Computed values

With harmonic transition-state theory on optB88-vdW//rev-vdW-DF2, we obtain for the reaction Rh(acac)(cod)* → Rh(cod)* + acac* on Rh(211) precovered with 1.1 acac per nm² (1.78 nm² cell, acac: acetylacetonate, cod: 1,5-cyclooctadiene) (remark: the same calculation in rev-vdW-DF2 missed its lab check on clean surfaces' barriers; the barrier may be far too high, as the path may not begin at the reactant's lowest pose; may be too fast, as any rise to the separated fragments isn't counted) a log10(kf/s⁻¹) at 200 °C of -2.5, a log10(kf/s⁻¹) at 300 °C of 0.5, a log10(kf/s⁻¹) at 400 °C of 2.5 and a log10 of the reactive sticking probability at 300 °C, assuming no blocking by the layer of 0.0.
Calculations on the reaction Ru(dmpd)2* + O* → Ru(CH3C(CH2)CHC(CH2)CH2)(dmpd)* + OH* on Ru(10-15) precovered with 5.9 O per nm² (1.69 nm² cell, dmpd: 2,4-dimethylpentadienyl) with harmonic transition-state theory on rev-vdW-DF2 (remark: this method missed its lab check on clean surfaces' barriers; the layer rearranges into a higher form than its reference, and a lower one may exist; the search may have missed a lower arrangement of the layer; may be too fast, as any rise to the separated fragments isn't counted) yield a log10 k_fwd (s⁻¹ per site, unit coverages) at 200 °C of -0.4, a log10 k_fwd (s⁻¹ per site, unit coverages) at 300 °C of 2.0 and a log10 k_fwd (s⁻¹ per site, unit coverages) at 400 °C of 3.6.
With harmonic transition-state theory on r2SCAN+rVV10//rev-vdW-DF2, we obtain for CH3N(CH3)CHCH* → N(CH3)2* + C2H2* on Al-terminated NiAl(100) (remark: the same calculation in rev-vdW-DF2 missed its lab check on barriers) a log10(kf/s⁻¹) at 200 °C of 8.8, a log10(kf/s⁻¹) at 300 °C of 9.9, a log10(kf/s⁻¹) at 400 °C of 10.6 and a log10 of the reverse reaction rate per site in s⁻¹ at unit coverages and 300 °C of 4.8.
With harmonic transition-state theory on optB88-vdW//rev-vdW-DF2, we obtain for the reaction Mo(CH2CHCH2)Cp(CO)2* + O* → Mo(CH2CHCH2)Cp(CO)* + CO2* on Mo(321) precovered with 10.8 O per nm² (periodic surface cell of 1.67 square nanometres) (remark: the same calculation in rev-vdW-DF2 missed its lab check on clean surfaces' barriers; an adsorbed state may be short-lived; it may split as it lands; the barrier may be far too high, as the path may not begin at the reactant's lowest pose; the layer rearranges into a higher form than its reference, and a lower one may exist; only an estimate, as no saddle converged; may be too fast, as any rise to the separated fragments isn't counted) a log10 k_fwd (s⁻¹ per site, unit coverages) at 200 °C of -13.8, a log10 k_fwd (s⁻¹ per site, unit coverages) at 300 °C of -9.4 and a log10 k_fwd (s⁻¹ per site, unit coverages) at 400 °C of -6.2.
Calculations on the reaction Si2Cl6* → 2 SiCl3* on Ni/Si-terminated NiSi(010) (axes b < a < c) with harmonic transition-state theory on rev-vdW-DF2 (remark: this method missed its lab check on barriers; a lower path, on which other bonds change too, may exist; DFT didn't follow the whole path) yield a log10(kf/s⁻¹) at 200 °C of 9.5, a log10(kf/s⁻¹) at 300 °C of 10.0, a log10(kf/s⁻¹) at 400 °C of 10.3, a log10 of the reverse reaction rate per site in s⁻¹ at unit coverages and 300 °C of -4.5 and a log10 of the reaction probability per gas-surface collision at 300 °C of -2.7.
With harmonic transition-state theory on r2SCAN+rVV10//rev-vdW-DF2, we obtain for the reaction Ir(EtCp)(chd)* → Ir(EtCp)* + chd* on Ir(211) precovered with 1.6 (EtCp) per nm² (1.82 nm² cell, chd: 1,3-cyclohexadiene) (remark: the same calculation in rev-vdW-DF2 missed its lab check on clean surfaces' barriers; an adsorbate's ring lies on the surface, and has nearly left its metal; may be too fast, as any rise to the separated fragments isn't counted) a log10(kf/s⁻¹) at 200 °C of 5.0, a log10(kf/s⁻¹) at 300 °C of 6.6 and a log10(kf/s⁻¹) at 400 °C of 7.7.
With harmonic transition-state theory on optB88-vdW//rev-vdW-DF2, we obtain for the reaction Al(CH3CH(CH2)CH3)3* → Al(CH3CH(CH2)CH3)2* + CH3CH(CH2)CH3* on Al-terminated RuAl(100) precovered with 1.2 dmbd per nm² (1.61 nm² cell, dmbd: 2,3-dimethylbutadiene) (remark: the same calculation in rev-vdW-DF2 missed its lab check on clean surfaces' barriers; may be too fast, as any rise to the separated fragments isn't counted) a log10(kf/s⁻¹) at 200 °C of -2.2, a log10(kf/s⁻¹) at 300 °C of 0.1 and a log10(kf/s⁻¹) at 400 °C of 1.7.
Calculations on the reaction NH3* + I* → NH2* + HI* on Co/Si-terminated CoSi2(110) with harmonic transition-state theory on r2SCAN+rVV10//rev-vdW-DF2 (remark: the same calculation in rev-vdW-DF2 missed its lab check on barriers) yield a log10 k_fwd (s⁻¹ per site, unit coverages) at 200 °C of -3.0, a log10 k_fwd (s⁻¹ per site, unit coverages) at 300 °C of -0.4, a log10 k_fwd (s⁻¹ per site, unit coverages) at 400 °C of 1.5 and a log10 of the reverse reaction rate per site in s⁻¹ at unit coverages and 300 °C of 8.2.